Calculations on an H atom (of a hydroxyl; nearest O at 1.002 and 1.64 Å; its O has Ga at 1.90 Å (which has 4 O), Ga at 1.95 Å (5 O)) at interstitial H (charge +1; as a hydroxyl; nearest metals Ga at 2.2 Å, Ga at 2.4 Å, Ga at 2.5 Å, In at 2.9 Å and Ga at 3.3 Å) in non-crystalline In-Ga oxide of metal composition In:Ga = 1:2 with HSE06 on r2SCAN geometries (remark: such values missed their lab check, which had only other elements; a learned potential made the glass) yield a nuclear quadrupole coupling constant C_Q of ²H of 0.186 MHz and a quadrupolar asymmetry parameter η_Q of 0.01.
With HSE06 on r2SCAN geometries, we obtain for an H atom (neighbours Zn at 1.74 Å (which has 3 O), Zn at 1.79 Å (4 O); nearest O at 2.54 and 2.56 Å) at interstitial H (charge -1; as H on metal; nearest metals Zn at 1.7 Å, Zn at 1.8 Å, Zn at 2.3 Å, Zn at 2.4 Å and Zn at 2.7 Å) in non-crystalline Ga-Zn oxide of metal composition Ga:Zn = 1:1 (remark: such values missed their lab check, which had only other elements; a learned potential made the glass; usually not the lowest form at this charge; includes a lasting rearrangement of the glass) a nuclear quadrupole coupling constant C_Q of ²H of 0.038 MHz and a quadrupolar asymmetry parameter η_Q of 0.50.
With HSE06 on r2SCAN geometries, we obtain for an H atom (neighbours Ga at 1.57 Å (which has 3 O); nearest O at 2.56 and 2.71 Å) at an O vacancy holding one H (charge -1; as H on metal; the missing O was bonded to 2 In, 1 Ga and 1 Zn; nearest metals In at 1.7 Å, Ga at 2.0 Å, In at 2.4 Å, Zn at 2.7 Å and Zn at 3.4 Å) in InGaZnO₄ (amorphous, low density, 4.75 g/cm³) (remark: such values missed their lab check, which had only other elements; a learned potential made the glass; it may ionize in a larger cell; metals trap two of the electrons, and in HSE06 such forms are almost never as stable as charge +1) a nuclear quadrupole coupling constant C_Q of ²H of 0.067 MHz and a quadrupolar asymmetry parameter η_Q of 0.11.
Calculations on an H atom (neighbours Zn at 1.65 Å (which has 4 O), Zn at 1.68 Å (3 O); nearest O at 2.50 and 2.60 Å) at an O vacancy holding one H (charge -1; as H on metal; the missing O was bonded to 1 In and 3 Zn; nearest metals In at 1.6 Å, Zn at 2.0 Å, Zn at 2.0 Å, Zn at 2.2 Å and Zn at 3.1 Å) in amorphous In-Ga-Zn-O (In:Ga:Zn = 2:1:3) with HSE06 on r2SCAN geometries (remark: such values missed their lab check, which had only other elements; a learned potential made the glass; it may ionize in a larger cell; metals trap two of the electrons, and in HSE06 such forms are almost never as stable as charge +1; the sign means little, as η is near 1) yield a nuclear quadrupole coupling constant C_Q of ²H of 0.047 MHz and a quadrupolar asymmetry parameter η_Q of 0.95.
With LAK on r2SCAN geometries, we obtain for an H atom (neighbours In at 1.95 Å (which has 5 O), In at 2.05 Å (5 O), In at 2.19 Å (5 O); nearest O at 2.69 and 2.87 Å) at an O vacancy holding one H (charge +1; as H on metal; the missing O was bonded to 4 In; nearest metals In at 2.0 Å, In at 2.0 Å, In at 2.3 Å, In at 3.6 Å and In at 3.6 Å) in amorphous In-Ga-Zn-O (In:Ga:Zn = 5:1:3) (remark: such values missed their lab check, which had only other elements; a learned potential made the glass; the sign means little, as η is near 1) a nuclear quadrupole coupling constant C_Q of ²H of -0.034 MHz and a quadrupolar asymmetry parameter η_Q of 0.98.
With LAK on r2SCAN geometries, we obtain for an H atom (neighbours Ga at 1.57 Å (which has 3 O); nearest O at 2.72 and 2.76 Å) at an O vacancy holding one H (charge +1; as H on metal; the missing O was bonded to 2 Ga and 1 Zn; nearest metals Ga at 1.6 Å, Zn at 2.6 Å, Ga at 2.7 Å, Ga at 2.9 Å and Ga at 3.1 Å) in amorphous In-Ga-Zn oxide (In:Ga:Zn = 1:2:1) (remark: such values missed their lab check, which had only other elements; a learned potential made the glass) a nuclear quadrupole coupling constant C_Q of ²H of 0.072 MHz and a quadrupolar asymmetry parameter η_Q of 0.08.
With HSE06 on r2SCAN geometries, we obtain for an H atom (neighbours In at 1.91 Å (which has 5 O), In at 2.08 Å (5 O); nearest O at 2.65 and 2.69 Å) at an O vacancy holding one H (charge +1; as H on metal; the missing O was bonded to 4 In; nearest metals In at 2.1 Å, In at 2.1 Å, In at 2.4 Å, In at 2.5 Å and In at 3.5 Å) in amorphous form of In₂O₃ (remark: such values missed their lab check, which had only other elements; a learned potential made the glass) a nuclear quadrupole coupling constant C_Q of ²H of 0.033 MHz and a quadrupolar asymmetry parameter η_Q of 0.64.
Calculations on an H atom (neighbours In at 1.84 Å (which has 5 O), In at 1.93 Å (5 O); nearest O at 2.47 and 2.53 Å) at interstitial H (charge -1; as H on metal; nearest metals In at 1.8 Å, In at 1.9 Å, Ga at 2.9 Å, Ga at 3.0 Å and Ga at 3.1 Å) in amorphous In-Ga-Zn-O (In:Ga:Zn = 3:2:1) with HSE06 on r2SCAN geometries (remark: such values missed their lab check, which had only other elements; a learned potential made the glass; usually not the lowest form at this charge; includes a lasting rearrangement of the glass) yield a nuclear quadrupole coupling constant C_Q of ²H of 0.069 MHz and a quadrupolar asymmetry parameter η_Q of 0.16.
Calculations on an H atom (neighbours In at 1.85 Å (which has 5 O), In at 2.05 Å (5 O), In at 2.13 Å (6 O); nearest O at 2.39 and 2.40 Å) at interstitial H (charge -1; as H on metal; nearest metals In at 1.8 Å, In at 2.0 Å, In at 2.1 Å, Ga at 3.2 Å and In at 3.5 Å) in non-crystalline In-Ga oxide of metal composition In:Ga = 2:1 with LAK on r2SCAN geometries (remark: such values missed their lab check, which had only other elements; a learned potential made the glass; usually not the lowest form at this charge; the sign means little, as η is near 1) yield a nuclear quadrupole coupling constant C_Q of ²H of -0.046 MHz and a quadrupolar asymmetry parameter η_Q of 0.88.
Calculations on an H atom (of a hydroxyl; nearest O at 1.013 and 1.52 Å; its O has In at 2.08 Å (which has 5 O), In at 2.32 Å (6 O), In at 2.39 Å (6 O)) at interstitial H (charge +1; as a hydroxyl; nearest metals Zn at 2.5 Å, In at 2.6 Å, In at 2.6 Å, In at 2.7 Å and In at 3.1 Å) in amorphous In-Zn oxide (In:Zn = 1:1) with r²SCAN (remark: such values missed their lab check, which had only other elements; a learned potential made the glass; includes a lasting rearrangement of the glass) yield a nuclear quadrupole coupling constant C_Q of ²H of 0.160 MHz and a quadrupolar asymmetry parameter η_Q of 0.10.